Simulation summary

[DFT-HSE06] wurtzite GaN (space group P63mc), B on Ga's site next to Zn on Ga's site, charge 0, spin 1/2, about C1 symmetry, nucleus: Ga with 4 N at 1.94 to 1.96 Å, 3.5 Å from the atom with the most spin (remark: the isotropic part lacks core polarization): principal value of A(⁶⁹Ga) closest to zero = -8.76 MHz, gallium-69 hyperfine parameter along the principal axis of second-strongest coupling = -10.0 MHz, principal value of A(⁶⁹Ga) with the greatest magnitude = -10.3 MHz
[DFT-r2SCAN] monoclinic HfO2 (space group P21/c), N on O's site next to Ta on Hf's site, on the O site with 4 Hf neighbours at a mean 2.20 Å, net spin 1 μB at charge +1 and 0 μB at charge 0, in a metastable form at charge +1 (remark: one charge is never the lowest (negative U); this method missed its lab check): (+/0) donor level above the valence band = 0.54 eV, (+/0) donor level below the conduction band = 4.05 eV
[DFT-r2SCAN] RhSi (space group Pnma), Cl migration by the interstitial mechanism, at rest Cl takes a site of Si and pushes that atom out, at the highest saddle for diffusion along [010], Cl next to 3 Si and 2 Rh, host Si displaced off the lattice sites (remark: rough, from a coarse k-mesh): relaxation volume = 22.9 Å3
[DFT-PBEsol] otherwise H-terminated Si(001)-2×1, band of the Ge-H stretch of GeH bonded to Ge and two Si (one mode per cell) at the reacting site before the step Br* + H* → HBr(g) (at the two atoms of one dimer (Ge-Br and Ge-H)), 2.4 nm² supercell (remark: not checked against measurements): IIR per cell (E ⊥ surface) = 15 km/mol
[HSE06 (relaxed in HSE06)] O_i defect in amorphous In-Ga-Zn oxide, cation ratio In:Ga:Zn = 1:2:1, at a site where it rests at charge 0 as a peroxide ion, with O bonded to In at 2.11 Å, Zn at 2.11 Å, and O bonded to Ga at 1.85 Å, In at 2.32 Å (remark: a learned potential made the glass; not checked against measurements, and a related check on crystals missed; one site in one model): (0/-) acceptor level below the conduction band = 1.24 eV, (0/-) acceptor level above the valence band = 1.68 eV, (-/2-) double acceptor level above the valence band = 1.38 eV
[PBEsol with a finer k-mesh on r2SCAN+rVV10 geometries] short-circuited metal-insulator-metal stack (metal: W(110), insulator: wurtzite Al0.67Sc0.33N(0001)), 8 cation planes thick, ordered alloy with zigzag chains of the rarer cation, bcc W strained to fit the film, abrupt single-domain model, with 1/3 N added for each outermost cation at its top interface, at the top electrode (remark: the same calculation in r2SCAN+rVV10 missed its lab check; includes any change in the interface's bonding): change in electron Schottky barrier height on polarization reversal (P away from minus toward the electrode) = -0.36 eV
[PBEsol ΔSCF on r2SCAN+rVV10 geometries] hydroxyl-terminated α-Al2O3(0001) at a bridging OH coverage of 15.3 nm⁻², C atom (in a molecule with no bond to the surface; bonded to 2 H, N and C) of intact adsorbed (3-aminopropyl)triethoxysilane, coverage = 0.73/nm2 (remark: its lab check passed, but had no case like this): C 1s BE (vs. E_vac of the adsorbate-free surface, one-point calibration to experiment) = 290.66 eV
[DFT-r2SCAN] one extra Y atom in 7% F fluorosilicate glass (SiOF), EF = E_CBM − Eg/2 (remark: not checked against measurements; the glass is a bond-switching model): lowest-energy charge state = 1 e
[r2SCAN on r2SCAN+rVV10 geometries] hydroxylated h-La2O3(0001) with 10.0 OH nm⁻², surface O atom (bonded to H and 2 La, and to Ta of the adsorbate; donating an H bond to O; level with the adsorbate-free surface's top heavy atom) beside the adsorbed product of the step O-H* + Ta(NtBu)(NEt2)3 → O-Ta(NtBu)(NEt2)2* + HNEt2, coverage = 0.83/nm2 (remark: one of several forms of this termination; the surface is metastable, as it has a lower form; the product may have lower forms): Bader charge on O in the ground state = -1.34 e
[DFT-r2SCAN] a-InZnO (In:Zn = 1:5), Zn atom (bonded to 4 O; 2.41 Å from the defect) at interstitial H (charge -1; as a hydroxyl; nearest metals Zn at 2.4 Å, Zn at 2.4 Å, Zn at 2.5 Å, Zn at 2.6 Å and Zn at 2.6 Å) (remark: such values missed their lab check; a learned potential made the glass; it may ionize in a larger cell; metals trap two of the electrons, and in HSE06 such forms are almost never as stable as charge +1; includes a lasting rearrangement of the glass): electric quadrupole interaction constant C_Q(⁶⁷Zn) = -25.1 MHz, EFG asymmetry parameter η = 0.88
[DFT-r2SCAN] interstitial Cl in amorphous In-Ga oxide (In:Ga = 1:2), at a site where it rests at charge -1 as a chloride ion, with Cl bonded to Ga at 2.45 Å, In at 2.84 Å, In at 2.99 Å, Fermi level at the conduction band minimum, against ½Cl2 (remark: a learned potential made the glass; not checked against measurements; one site in one model; includes a lasting rearrangement of the glass): formation energy of the defect in the -1 charge state = -0.72 eV
[DD-PBE0 on HSE06 geometries] rutile SnO2 (space group P42/mnm), Rh on Sn's site, charge 0, spin 1/2, about D2h symmetry, nucleus: Sn with 6 O at 2.06 to 2.07 Å, 4.76 Å from the atom with the most spin, mean of 4 alike: integrated spin magnetization in the atom's Voronoi volume = 0.000 electrons
[LAK on r2SCAN geometries] a-InZnO (In:Zn = 2:1), O atom (bonded to 3 In and 1 Zn at 1.93 to 2.20 Å), defect-free quenched configuration #5 (remark: such values missed their lab check; a learned potential made the glass): ¹⁷O C_Q = 0.92 MHz
[HSE06-D3(BJ)//r2SCAN+rVV10 with a ωB97M-V cluster correction] (101) surface of α-cristobalite SiO2 with a single-silanol density of 4.9 nm⁻², etch step (*O)2SiF2 + HCl(g) + NH3(g) → (*O)SiClF2 + *OH + NH3(g) (HCl breaking the Si-O back bond, with NH3 as the proton's relay; once the site has reacted with 1 HF), 1.63 nm² supercell (remark: r2SCAN+rVV10 missed its lab check on barriers; a higher saddle may lie on the way; a proton is already shared or passed in the adsorbed state; the saddle covers only a later part of the step): ΔE‡ relative to the adsorbed reactants = 1.46 eV
[CCSD(T)//ωB97X-D3(BJ)] gas-phase oxidative addition RhCp + H2S → RhHCp(SH) (remark: the same calculation in ωB97M-V missed its lab check on activation energies; part of the path wasn't followed, so the barrier may be higher; its basis overbinds saddles with such heavy atoms, so the barrier is probably too low): activation enthalpy ΔH‡ at 298 K relative to the separated reactants, triplet path = -103.1 kJ/mol
[ωB97M-V/SMD//B3LYP-D4] transition state no. 3 for the aqueous cleavage of the Hf-O bond in the HfF3-OHf(OH)3 cluster model of HfO2 by H2O2 (O-O bond not cleaved), 3 further explicit waters, etchant at 1 mol/L, a path on which the metal first binds the new group; at this point: H transfer: Wiberg bond index of the Hf–O bond to the leaving group = 0.42, IAO partial charge of the central Hf = 1.79 e, IAO charge on the leaving O = -0.79 e
[r2SCAN molecular dynamics] F-modified Al(100) (9.4 F nm⁻² added to the bare surface), recoil ejection of AlF from the surface, 10.63 eV center-of-mass recoil of AlF along the outward normal, with its Al atom 2.09 Å below the highest atom and 4 Al-F bonds to the substrate, cell area 1.27 nm², T = 0 K, one trajectory (remark: may be off, as the trajectory didn't conserve energy well): ejection angle from the surface normal as the AlF2 clears the surface = 49 °, lateral kinetic energy of AlF2 as it clears the surface = 0.50 eV, kinetic part of the AlF2 rovibrational energy at escape = 0.30 eV, instantaneous kinetic energy of the substrate atoms as the AlF2 breaks clear = 1.51 eV, max. displacement in the slab as the AlF2 group gets clear = 1.85 Å
[DFT-r2SCAN] Mo3 Si1 (space group No. 223), suspended (100)-oriented film, 1.41 nm in thickness,, 11 atomic planes, Mo/Si termination top and bottom (remark: not checked against measurements): excess energy with respect to bulk at 0 K with diamond-cubic silicon as the reference for surplus atoms = 0.311 eV atom⁻¹, nominal-area surface energy γ (0 K, excess atoms at the chemical potential of bulk Si in the diamond structure) = 2.40 J/m2
[r2SCAN+rVV10] SiMe3(NMe2) adsorbed on Ge(110), with one H on each top Ge atom, coverage 0.74 × 10¹⁴ cm⁻², molecular state: energy cost of deforming the surface to its adsorbed geometry = 0.00 eV, adsorbate strain energy (distortion/interaction analysis) = 0.00 eV, interaction energy between the deformed adsorbate and the deformed surface = -0.43 eV, adsorption energy contribution from nonlocal vdW correlation = -0.32 eV
[PBEsol ΔSCF on r2SCAN geometries] 4H-SiC (space group P63mc), Cl on C's site next to interstitial O, 4H polytype, charge +3, on the C site with 4 Si at 1.88 to 1.90 Å, atom: Cl with 4 Si at 2.25 to 2.34 Å and 1 O at 2.55 Å, part of the defect (remark: such values missed their lab check, which had only other elements): Cl 2p core-level shift with respect to Cl_C in the +3 charge state = -0.04 eV
[TASK] O vacancy close to the o-HfO2(100)/a-SiO2 heterointerface, o-HfO2, 0.3 Å from interface 1, 2×Hf + 1×Si coordination (remark: one site in one model; includes a wider rearrangement of the stack; the same calculation in HSE06 missed its lab check): effective U for charge state +1 = -2.00 eV, effective U for charge state 0 = 2.29 eV
[r2SCAN+rVV10//rev-vdW-DF2] reaction Ir(CH2CHCHCH2)(Cp)* + O* → Ir(cyclo[CCHCHCHCH])(CH2CHCHCH2)* + OH* on Ir(100) (remark: this method puts whole depositions too far uphill; an adsorbate's ring lies on the surface, and has nearly left its metal): reaction energy relative to isolated adsorbed species, without coadsorbate interactions = -4.62 eV
[ωB97M-V/SMD//B3LYP-D4] cleavage of the Ti–N bond in Ti(OH)3-NH2 by HO2⁻ in aqueous solution, the O-O bond of the attacking HO2⁻ staying whole, Ti(OH)3-NH2 modelling oxidized Ti nitride surfaces, 3 additional explicit H₂O, etchant at 1 mol L⁻¹, path starting with binding of the new group at the metal center (remark: this method missed its lab check; includes the metal's uptake of water; the metal may hold too few waters): relative Gibbs free energy of TS1 (Ti-O bond forming and 2 H transfers, 25 °C, separated reactants set to zero) = -19.2 kJ/mol, Gibbs free energy change ΔG on going from the separated reactants to the second TS (Ti–N scission) at 25 °C = -34.6 kJ/mol, ΔGPC relative to isolated reactants (T = 25 °C) = -74.0 kJ/mol
[r2SCAN ΔSCF on r2SCAN+rVV10 geometries] adsorbate-free In2O3(111) in the bixbyite structure, surface In atom (bonded to 5 O, and to O of the adsorbate; 0.9 Å below the adsorbate-free surface's top heavy atom) beside intact adsorbed EtOH, coverage = 0.56/nm2 (remark: its calibration, in a metal, may not carry over): In 3d5/2 BE (vs. E_vac of the adsorbate-free surface, one-point calibration to experiment) = 449.29 eV